Calculated properties

Formula, Symmetry, Case, Theory, Remark, ⁵³Cr dipolar hyperfine coupling A_dip (A∥ = A_iso + 2A_dip) [MHz]
bixbyite indium(III) oxide, Ia-3, "chromium on the indium site (Cr_In), charge +1, spin 1, on the In site with 6 O at a mean 2.19 Å, about C2 symmetry, nucleus: Cr with 6 O at 1.90 to 2.12 Å, part of the defect and with the most spin", r²SCAN on HSE06 geometries, "transition-metal guests' couplings missed their lab check; the orbital term is left out, and may be large; in a test radical the isotropic part was over 25% off the all-electron value", -6.31
monoclinic HfO2, P21/c, "Cr on Hf's site, charge +2, spin 1, about C1 symmetry, nucleus: Cr with 6 O at 1.65 to 2.18 Å, part of the defect and with the most spin", r²SCAN on HSE06 geometries, "transition-metal guests' couplings missed their lab check; a lower, rearranged state exists; the orbital term is left out, and may be large; in a test radical the isotropic part was over 25% off the all-electron value", 12.5
InGaZnO4, P2/m, "Cr on Ga's site, Ga and Zn ordered in rows, charge +1, spin 1, about Cs symmetry, nucleus: Cr with 5 O at 1.75 to 2.09 Å, part of the defect and with the most spin", r²SCAN on HSE06 geometries, "transition-metal guests' couplings missed their lab check; the orbital term is left out, and may be large; in a test radical the isotropic part was over 25% off the all-electron value", -11.0
wurtzite GaN, P63mc, "Cr on Ga's site, charge +1, spin 1, about C3v symmetry, nucleus: Cr with 4 N at 1.87 to 1.88 Å, part of the defect and with the most spin", r²SCAN on HSE06 geometries, "transition-metal guests' couplings missed their lab check; the orbital term is left out, and may be large; in a test radical the isotropic part was over 25% off the all-electron value", -1.01